Simulation summary

According to transition-state theory on rev-vdW-DF2//r2SCAN+rVV10 (no better than guessing on published processes), the initial uptake of MoCl5 after the inhibitor diethyl disulfide (100 Pa; a full layer wherever it stays) on bare Mo(110) vs. amorphous Si3N4, NH2 and NH densities 4.3 and 4.3 nm⁻² (precursor at 10 Pa) (remark: this method missed its lab check on sticking probabilities; first steps on ideal surfaces, not a film's selectivity; one patch of a glass that a learned potential made; the slab has a lower form; this approach missed its lab check on selectivity; uptake on Mo(110) is rough; uptake on Si3N4 may be too high) has an orders of magnitude by which uptake on Mo(110) is faster than on Si3N4 at 250 °C of 0.0 and an orders of magnitude by which uptake on Mo(110) is faster than on Si3N4 at 400 °C of 0.5.